DFT-r2SCAN predicts that SrMgZnTeO₆ [P3̄] has a calculated energy gap of 3.27 eV.
r2SCAN+U predicts that W₃O₈ [Cmmm] has a ΔEf of -2.01 eV atom⁻¹. Experimentally, W3O8 (phase not stated) has a formation enthalpy of -2270 kJ/mol.
DFT-HSE06 gives Te8S [C2] a calculated minimum direct band gap of 0.89 eV.
DFT-r2SCAN gives Mg₂SiB₂ [P6̄m2] an atomic volume of 12.8 Å^3/atom.
DFT-r2SCAN gives La₂CuThO₆ [P4/mmm] (temperature: 300) (remark: without scattering by spins) a r2SCAN Boltzmann-transport lattice thermal conductivity κl along the best-conducting direction at 300 K of 8.41 W/m-K, an average lattice thermal conductivity κL at 300 K without isotope scattering (Boltzmann transport equation, r2SCAN) of 7.08 W/m-K, a lattice thermal conductivity along the a axis at 300 K from the Boltzmann transport equation with r2SCAN of 8.41 W/m-K, a r2SCAN lattice thermal conductivity κL in the b direction at 300 K from the phonon Boltzmann equation of 8.41 W/m-K and a lattice thermal conductivity along the c axis at 300 K (BTE, r2SCAN) of 4.35 W/m-K.
G0W0@r2SCAN gives Ge₃Te₄ [R3̄m] (start: r²SCAN) an excited-electron lifetime at 2 eV from one-shot GW of 17.1 fs, a G0W0 electron inelastic mean free path at 2 eV of 9.5 nm, a quasihole lifetime at 2 eV from one-shot GW of 4.4 fs, a hole IMFP at 2 eV (G0W0) of 3.1 nm and a G0W0 electron inelastic mean free path at 5 eV of 1.8 nm.
DFT-r2SCAN predicts that PbGdFeTiO₆ [Pc] has a calculated energy gap of 1.44 eV.
DFT-r2SCAN gives K₂Au₂Zn [I4/mmm] a width of the photon-energy range with indefinite permittivity of 1.57 eV, a CIELAB chroma C*ab of 3, a CIE 1976 lightness (L*) of 65, an a* of 0.00, a CIELAB yellow-blue coordinate b* of -3 and a lowest principal plasma energy of 3.26 eV.
DFT-r2SCAN gives the (010) surface of SrSn2O5 [Cmcm] an ionisation energy of 3.74 eV.
DFT-PBEsol gives NiOsTe₄ [P2₁/c] a magnetic moment of 0.00 μB per atom.
r2SCAN+U+rVV10 gives CuNi₃O₄ [C2/m] a crystallographic density Dx of 6.84 g/cm³ and a formation energy with respect to competing phases of 15 meV per atom.
DFT-r2SCAN gives Sr₃TiGeO₇ [I4mm] a crystallographic density Dx of 5.46 g/cm³, a formation energy with respect to competing phases of 50 meV per atom and a crystal binding energy relative to isolated atoms of 5.81 eV atom⁻¹.
HSE06 with spin-orbit coupling where it matters, over all directions gives Li4LuMgP3 [R3m] a me* of 0.46 mₑ.
a learned potential, quasi-harmonic to first order, on a structure that the potential relaxed and DFT didn't predicts that Cs₂HgPdF₆ [Fm3̄m] has an orientationally averaged coefficient of linear thermal expansion α at 300 K from a machine-learned interatomic potential of 12.1 ppm/°C, an average coefficient of linear thermal expansion between 300 and 1000 K from a machine-learned interatomic potential of 13.2 ppm/°C, a thermodynamic Grüneisen parameter at 300 K computed with a machine-learned interatomic potential of 1.19, an αV KT (300 K, ML potential) of 2.59 MPa/K, a MLIP-predicted coefficient of thermal expansion αa at 300 K of 12.1 ppm/°C and a b-axis CTE at 300 K (ML potential) of 12.1 ppm/°C.
DFT-r2SCAN predicts that Ti4NbCN4 [P63mc] has a B0 of 297 GPa.
optB86b-vdW predicts that Li₃Ir [Fm3̄m] has a ΔEf of 0.06 eV atom⁻¹.
DD-r2SCANH with spin-orbit coupling predicts that cubic spinel ZnGa₂O₄ has a DD-r²SCANH direct–fundamental gap difference Eg,dir − Eg of 0.19 eV.
DFT-r2SCAN gives Fe₃Al₂B₂ [Cmmm] an atomic volume of 10.0 Å^3/atom.
r2SCAN, for one domain at 0 K predicts that 10H-SiC [P3m1] has a magnitude of d33 along [001] of 0.1 pC/N.
an index that was given by hand predicts that CaAl2Si2 [P-3m1] (gap: HSE06, wavelength: 365, period: 100, width: 30, height: 150) (remark: a lower bound, with an index that was given by hand) has an ER of the wire-grid polarizer (WGP) at 365 nm of 67.6 dB.
DFT-r2SCAN gives ScAlB₄ [P6/mmm] (spin-orbit: if heavy) a lowest principal value of ρe-ph at 300 K from r2SCAN with any correction for spin-orbit interaction of 5.22 μΩ·cm, a maximum-to-minimum directional resistivity ratio from r2SCAN with any spin-orbit coupling correction of 1.92, a Ziman resistivity ρe-ph at T = 77 K (r²SCAN plus SOC correction, if any) of 0.23 μΩ·cm, a temperature coefficient of the phonon-limited resistivity at 300 K (r2SCAN, with any spin-orbit correction) of 0.549 % per K, a τ_Drude (300 K, r2SCAN, SOC-corrected where applicable) of 18.2 fs and a ħω_p (r2SCAN, incl. any SOC correction) of 5.91 eV.
DFT-PBEsol gives Li₂CuSi₂ [I4₁/amd] a G of 53 GPa and a Young's modulus (Y) of 130 GPa.
linear response in PBEsol predicts that B1 ScSe has a dimensionless e-ph coupling constant of 0.96.
DFT-r2SCAN predicts that NiP2 [Pnnm] (spin-orbit: if heavy) has a line resistivity at 8 nm linewidth and 300 K (square cross-section, r2SCAN with any spin-orbit coupling correction) of 46.3 μΩ·cm.